Computed values

crystal & case & functional & remark & result \\
\hline
bare Cu(111) slab & I atom (bonded to Hf, and to 3 Cu of the surface; one of 2 alike) of intact adsorbed HfI4, coverage 1.14 × 10¹⁴ cm⁻² & r²SCAN+rVV10 & - & bond length I-Hf 2.91 Å; shortest bond length I-Cu (to the surface) 2.84 Å; longest bond length I-Cu (to the surface) 2.94 Å; height above the adsorbate-free surface's top heavy atom 2.5 Å \\
Si$_3$N$_4$(0001) (β phase, NH$_2$: 6.0 nm⁻², NH: 6.0 nm⁻²) & I atom (bonded to Hf; accepting 2 H bonds from N; one of 4 alike) of intact adsorbed HfI4, coverage 0.67 × 10¹⁴ cm⁻² & r²SCAN+rVV10 & - & bond length I-Hf 2.76 Å; shortest hydrogen-bond length from H to its acceptor (accepted from N) 2.81 Å; height above the adsorbate-free surface's top heavy atom 2.5 Å \\
Ir(111), with a quarter layer of O in fcc hollows (2×2) & I atom (in HfI3; bonded to Hf, and to Ir of the surface; one of 2 alike) of reacted HfI4 (split into HfI3 (on Ir and O) and I (on Ir)), coverage 0.98 per nm² & r²SCAN+rVV10 & other products may be lower & bond length I-Hf 2.99 Å; bond length I-Ir (to the surface) 2.67 Å; height above the adsorbate-free surface's top heavy atom 1.5 Å \\
bare Si(100), with buckled dimers (p(2×2)) & I atom (bonded to Hf; one of 2 alike) of intact adsorbed HfI4, coverage 0.85 per nm² & r²SCAN+rVV10 & - & bond length I-Hf 2.74 Å; height above the adsorbate-free surface's top heavy atom 3.6 Å \\